Calculated properties

amorphous In-Ga-Zn oxide (In:Ga:Zn = 1:3:2), Ga atom (bonded to 4 O; 3.97 Å from the defect) at an O vacancy holding one H (charge -1; as H on metal; the missing O was bonded to 2 In, 1 Ga and 1 Zn; nearest metals In at 2.0 Å, In at 2.2 Å, Ga at 2.2 Å, Zn at 2.3 Å and Ga at 3.5 Å) by r²SCAN (remark: such values missed their lab check; a learned potential made the glass; metals trap two of the electrons, and in HSE06 such forms are almost never as stable as charge +1) → quadrupole interaction constant C_Q of the ⁷¹Ga nucleus 16.2 MHz, EFG tensor asymmetry 0.31